First-principles data

1. CoNi3GeSi3 [Pm], +1% biaxial strain in the (010) plane: GFN1-xTB (tight binding) (remark: doubtful: it relaxed to a cell whose proportions differ from the given one's by over 8%) energy relative to the unstrained cell 0.935 meV/atom, mean in-plane stress, positive in tension 1.250 GPa
2. zinc-blende GaAs [F-43m], +2.4% biaxial strain in the (110) plane, other dimensions held: bond-order (force field) energy relative to the unstrained cell 14.01 meV/atom, mean in-plane stress, positive in tension 3.927 GPa
3. Sn$_3$Ge [#15], -2.4% biaxial strain in the (001) plane: DFT-PBEsol (remark: doubtful) energy relative to the unstrained cell 8.557 meV/atom
4. titanium(IV) bromide [#15], +2.4% biaxial strain in the (001) plane, other dimensions held: PBE+D3(BJ) energy relative to the unstrained cell 1.738 meV/atom, mean in-plane stress, positive in tension 0.482 GPa
5. Al5P2As3 [R3m], +0.5% biaxial strain in the (0001) plane: GFN1-xTB (tight binding) energy relative to the unstrained cell 0.474 meV/atom, mean in-plane stress, positive in tension 0.696 GPa
6. Zn$_4$Se$_2$STe [#6], +0.75% biaxial strain in the (010) plane: Stillinger-Weber (force field) energy relative to the unstrained cell 1.120 meV/atom, mean in-plane stress, positive in tension 0.990 GPa
7. CuGaPCl [#24], -1% biaxial strain in the (001) plane: PET-OMAD-S (machine-learned potential) energy relative to the unstrained cell 1.085 meV/atom, mean in-plane stress, positive in tension -0.804 GPa
8. defect chalcopyrite CdAl$_2$Te$_4$ [#82], +1.5% biaxial strain in the (001) plane: PET-OMat-S (machine-learned potential) energy relative to the unstrained cell 1.609 meV/atom, mean in-plane stress, positive in tension 0.486 GPa
9. Ta$_2$MoVC$_4$ [#12], +1% biaxial strain in the (001) plane: MACE-MPA-0 (machine-learned potential) energy relative to the unstrained cell 4.286 meV/atom, mean in-plane stress, positive in tension 6.430 GPa
10. Zn$_2$SSe [#156], +2.25% biaxial strain in the (0001) plane: Stillinger-Weber (force field) energy relative to the unstrained cell 8.920 meV/atom, mean in-plane stress, positive in tension 2.914 GPa
11. tricalcium diphosphide [#164], -2% uniaxial strain along [11-20]: PET-OMat-S (machine-learned potential) energy relative to the unstrained cell 1.476 meV/atom, uniaxial stress, positive in tension -0.883 GPa
12. MnCoGa$_2$ [#139], -2.25% uniaxial strain along [001], other dimensions held: DFT-PBEsol (remark: doubtful) energy relative to the unstrained cell 3.867 meV/atom